elementary step CCHCHCCHC* → CHCCHCHC* + C* over Rh(111) in the presence of 6.0 preadsorbed O* per nm², 1.01 nm² cell by harmonic transition-state theory on RPBE//rev-vdW-DF2 (remark: the layer rearranges into a higher form than its reference, and a lower one may exist) → log10 of the forward rate coefficient in s⁻¹ at 200 °C -3.0, log10 of the forward rate coefficient in s⁻¹ at 300 °C -0.2, log10 of the forward rate coefficient in s⁻¹ at 400 °C 1.8, 300 °C reverse rate constant per site at unit coverages, log10(k/s⁻¹) 4.6
cleavage of hydrogen from surface-bound SiH₂N(CH₃)₂, with SiHN(CH₃)₂ and H both staying adsorbed, on NiSi₂(111) terminated by silicon by harmonic transition-state theory on optB88-vdW//rev-vdW-DF2 (remark: the same calculation in rev-vdW-DF2 missed its lab check on barriers) → log10 of the forward rate coefficient in s⁻¹ at 200 °C 6.1, log10 of the forward rate coefficient in s⁻¹ at 300 °C 7.3, log10 of the forward rate coefficient in s⁻¹ at 400 °C 8.2, 300 °C reverse rate constant per site at unit coverages, log10(k/s⁻¹) 6.5
reaction Ru(C6H6)(chd)* → Ru(C6H6)* + chd* on Ru(0001) precovered with 7.5 H per nm², 1.59 nm² cell, chd: 1,3-cyclohexadiene by harmonic transition-state theory on optB88-vdW//rev-vdW-DF2 (remark: the same calculation in rev-vdW-DF2 missed its lab check on clean surfaces' barriers; only an estimate, as no saddle converged; may be too fast, as any rise to the separated fragments isn't counted) → log10 of the forward rate coefficient in s⁻¹ at 200 °C -19.8, log10 of the forward rate coefficient in s⁻¹ at 300 °C -13.9, log10 of the forward rate coefficient in s⁻¹ at 400 °C -9.7, log10(sr) at 300 °C, with sr the reactive sticking coefficient without blocking by the layer -18.3
CH₃F(a) → CH₃(a) + F(a) on NiSi(111)-Ni/Si by harmonic transition-state theory on optB88-vdW//rev-vdW-DF2 (remark: the same calculation in rev-vdW-DF2 missed its lab check on barriers; a structure isn't fully relaxed) → log10 of the forward rate coefficient in s⁻¹ at 200 °C 8.5, log10 of the forward rate coefficient in s⁻¹ at 300 °C 9.1, log10 of the forward rate coefficient in s⁻¹ at 400 °C 9.6, 300 °C reverse rate constant per site at unit coverages, log10(k/s⁻¹) -16.9, log10 of the reactive sticking probability at 300 °C -2.7
decomposition of adsorbed cyclic CH(SiCl₃)CHCHCHCH to adsorbed cyclopentadienyl and adsorbed SiCl₃ on the silicon-terminated (011) surface of PtSi (axes ordered b < a < c) by harmonic transition-state theory on r²SCAN+rVV10//rev-vdW-DF2 (remark: the same calculation in rev-vdW-DF2 missed its lab check on barriers; only an estimate, as no saddle converged) → log10 of the forward rate coefficient in s⁻¹ at 200 °C -11.5, log10 of the forward rate coefficient in s⁻¹ at 300 °C -7.2, log10 of the forward rate coefficient in s⁻¹ at 400 °C -4.2, 300 °C reverse rate constant per site at unit coverages, log10(k/s⁻¹) -8.5, log10 of the reactive sticking probability at 300 °C -4.9
the reaction TaCp(CO)4* + H* → Ta(CO)4* + CpH* on Al-terminated Al3Ta(110) by harmonic transition-state theory on r²SCAN+rVV10//rev-vdW-DF2 (remark: the same calculation in rev-vdW-DF2 missed its lab check on barriers; the surface itself rearranges; only an estimate, as no saddle converged) → log10(kf/s⁻¹) at 200 °C, per site at unit coverages -8.1, log10(kf/s⁻¹) at 300 °C, per site at unit coverages -4.3, log10(kf/s⁻¹) at 400 °C, per site at unit coverages -1.5, 300 °C reverse rate constant per site at unit coverages, log10(k/s⁻¹) -11.5
reaction of adsorbed cyclo[C(CH₂)CHCHCHCHCH] with adsorbed O to adsorbed cyclo[C(CH)CHCHCHCHCH] and OH on Mo(110) by harmonic transition-state theory on RPBE//rev-vdW-DF2 → log10(kf/s⁻¹) at 200 °C, per site at unit coverages -2.9, log10(kf/s⁻¹) at 300 °C, per site at unit coverages -0.2, log10(kf/s⁻¹) at 400 °C, per site at unit coverages 1.7, 300 °C reverse rate constant per site at unit coverages, log10(k/s⁻¹) 9.1
surface reaction cyclo[CH₂CH₂CH₂CH₂CH₂CH₂](ads) → cyclo[CH₂CH₂CH₂CH₂CH₂CH](ads) + H(ads) on Ir(211) by harmonic transition-state theory on rev-vdW-DF2 (remark: this method missed its lab check on barriers) → log10 of the forward rate coefficient in s⁻¹ at 200 °C 10.3, log10 of the forward rate coefficient in s⁻¹ at 300 °C 10.7, log10 of the forward rate coefficient in s⁻¹ at 400 °C 11.0, 300 °C reverse rate constant per site at unit coverages, log10(k/s⁻¹) 4.9, log10 of the reactive sticking probability at 300 °C 0.0
the reaction CH3CH(C)NCHCNC(CH2)CH2* → CH3CH(C)NCHCNC(CH)CH2* + H* on Ni(111) by harmonic transition-state theory on rev-vdW-DF2 (remark: this method missed its lab check on barriers) → log10 of the forward rate coefficient in s⁻¹ at 200 °C 3.6, log10 of the forward rate coefficient in s⁻¹ at 300 °C 5.4, log10 of the forward rate coefficient in s⁻¹ at 400 °C 6.6, 300 °C reverse rate constant per site at unit coverages, log10(k/s⁻¹) 8.1
the reaction SiClI2* → SiI2* + Cl* on Si-terminated tetragonal WSi2(112) by harmonic transition-state theory on r²SCAN+rVV10//rev-vdW-DF2 (remark: the same calculation in rev-vdW-DF2 missed its lab check on barriers; no saddle was found on the path) → log10 of the forward rate coefficient in s⁻¹ at 200 °C 11.0, log10 of the forward rate coefficient in s⁻¹ at 300 °C 11.4, log10 of the forward rate coefficient in s⁻¹ at 400 °C 11.7
dissociation step Al(N(CH₃)₂)3F(ad) → Al(N(CH₃)₂)3(ad) + F(ad) on the Al-terminated γ-TiAl(110) slab by harmonic transition-state theory on RPBE//rev-vdW-DF2 → log10 of the forward rate coefficient in s⁻¹ at 200 °C 8.6, log10 of the forward rate coefficient in s⁻¹ at 300 °C 9.5, log10 of the forward rate coefficient in s⁻¹ at 400 °C 10.2, 300 °C reverse rate constant per site at unit coverages, log10(k/s⁻¹) 9.1
decomposition of surface-bound Si₃H₈ to SiH₃SiHSiH₃* and H* on Ru/Si-terminated CsCl-type RuSi (110) by harmonic transition-state theory on rev-vdW-DF2 (remark: this method missed its lab check on barriers; an adsorbate has partly split; the surface itself rearranges; it probably has a faster way to split) → log10 of the forward rate coefficient in s⁻¹ at 200 °C 5.5, log10 of the forward rate coefficient in s⁻¹ at 300 °C 6.7, log10 of the forward rate coefficient in s⁻¹ at 400 °C 7.5